Calculated properties

formula & functional & remark & rate per path of hopping in the second easiest direction (25 °C) [s⁻¹] & rate per path of hopping in the second easiest direction (100 °C) [s⁻¹] & rate per path of hopping in the second easiest direction (250 °C) [s⁻¹] & rate per path of hopping in the second easiest direction (400 °C) [s⁻¹] \\
\hline
single iridium adatom on copper (110) subjected to 3% in-plane biaxial compression & transition-state theory on r2SCAN+rVV10 & not checked against measurements; the adatom is metastable, as it's lower once it enters or rearranges the surface; the adatom is partly embedded, or the surface buckles under it & 9.1e-32 & 5.6e-23 & 5.9e-13 & 2.1e-07 \\
Pd monomer on bare GaN(10-10) & transition-state theory on PBEsol with r2SCAN+rVV10's prefactor & the same calculation in r2SCAN+rVV10 missed its lab check on barriers & 0.83 & 260 & 180000 & 6.7e+06 \\
Ru monomer on bare GaAs(110) & transition-state theory on HSE06//r2SCAN+rVV10 with r2SCAN+rVV10's prefactor & the same calculation in r2SCAN+rVV10 missed its lab check on barriers; it lies within the top layers, so is no ordinary adatom; functionals disagree on its spin & 1.2e-16 & 5.8e-11 & 0.00018 & 0.69 \\
P monomer on bare InP(110) & transition-state theory on PBEsol with r2SCAN+rVV10's prefactor & the same calculation in r2SCAN+rVV10 missed its lab check on barriers & 0.034 & 28 & 58000 & 4e+06 \\
F_1 on Mo(110) & transition-state theory on r2SCAN+rVV10 & this method missed its lab check on barriers & 6.5e+07 & 6.2e+08 & 8.1e+09 & 3.4e+10 \\